Simulation summary

Formula; Space group; Case; Functional; Remark; Result
CoPtPd2Si4; Pm, #6; -; GGA-PBEsol; -; D(E) averaged from about 0.2 eV below to about 0.2 eV above EF 0.242 states/eV per atom
GaAlNAs; Pmm2; -1% uniaxial strain along [001]; GGA-PBEsol; -; "D(E) averaged from about 0.2 eV below to about 0.2 eV above EF 0.146 states/eV per atom; strain energy 0.397 meV/atom; longitudinal stress in uniaxial tension (+) or compression (−) -0.682 GPa; average Fermi velocity 4.308 10⁵ m/s"
CsCl-type ErZn; -; -; revPBE; doubtful; "D(E) averaged from about 0.2 eV below to about 0.2 eV above EF 7.957 states/eV per atom; average Fermi velocity 0.481 10⁵ m/s; spin polarization near the Fermi level -92.36 %"
Ni3ZnSi; Pm-3m, #221; -; rSCAN; -; D(E) averaged from about 0.2 eV below to about 0.2 eV above EF 0.572 states/eV per atom
Pb4C3Ge; Amm2, #38; -3% (010) biaxial strain, out-of-plane dimension fixed; BLYP; -; "D(E) averaged from about 0.2 eV below to about 0.2 eV above EF 0.240 states/eV per atom; strain energy 17.39 meV/atom; half-trace of the in-plane stress tensor (compression negative) -3.998 GPa"
rocksalt YAs; -; -; revPBE; -; "D(E) averaged from about 0.2 eV below to about 0.2 eV above EF 0.111 states/eV per atom; ħω_p (directional average) 2.433 eV; orientationally averaged ρλ figure of merit 59.54 10⁻¹⁶ Ω m²"
InNbS2Se2; Pm, #6; uniaxial strain ∥ [001]: -0.75%; rev-vdW-DF2; -; "D(E) averaged from about 0.2 eV below to about 0.2 eV above EF 0.232 states/eV per atom; strain energy 0.373 meV/atom; longitudinal stress in uniaxial tension (+) or compression (−) -0.365 GPa"
Ag; C2/m, #12; -; DFT-LDA; -; "D(E) averaged from about 0.2 eV below to about 0.2 eV above EF 0.254 states/eV per atom; average Fermi velocity 14.45 10⁵ m/s"
Cu2ZnGeTe4; I-42m, #121; under biaxial strain of +1.6% in the (001) plane; DFT-LDA; doubtful; D(E) averaged from about 0.2 eV below to about 0.2 eV above EF 0.090 states/eV per atom
Rh; -; at 9 gigapascals; DFT-LDA; -; "D(E) averaged from about 0.2 eV below to about 0.2 eV above EF 1.166 states/eV per atom; average Fermi velocity 6.650 10⁵ m/s"
Hg3SeTe2; P-3m1, #164; -; DFT-LDA; doubtful; D(E) averaged from about 0.2 eV below to about 0.2 eV above EF 0.489 states/eV per atom
CaCuO2; P4/mmm, #123; under biaxial strain of +2.4% in the (001) plane; PW91; -; "D(E) averaged from about 0.2 eV below to about 0.2 eV above EF 0.202 states/eV per atom; average Fermi velocity 6.075 10⁵ m/s; strain energy 16.86 meV/atom; half-trace of the in-plane stress tensor (compression negative) 9.272 GPa"
TiRu2In; P4/mmm, #123; -; GGA-PBE; -; "D(E) averaged from about 0.2 eV below to about 0.2 eV above EF 0.716 states/eV per atom; average Fermi velocity 3.099 10⁵ m/s"
Ag3Cu3Sn2; Pmm2; +4.5% shear strain between [010] and [001]; GGA-PBE; -; "D(E) averaged from about 0.2 eV below to about 0.2 eV above EF 0.284 states/eV per atom; strain energy 2.926 meV/atom; stress in shear 1.201 GPa"
SnSb; P4/mmm, #123; uniaxial strain ∥ [110]: +0.75%; r²SCAN; -; "D(E) averaged from about 0.2 eV below to about 0.2 eV above EF 0.517 states/eV per atom; strain energy 0.081 meV/atom; longitudinal stress in uniaxial tension (+) or compression (−) 0.158 GPa"
Ni2NCl; P-4m2, #115; -; GGA-PBEsol; -; "D(E) averaged from about 0.2 eV below to about 0.2 eV above EF 0.547 states/eV per atom; average Fermi velocity 1.458 10⁵ m/s"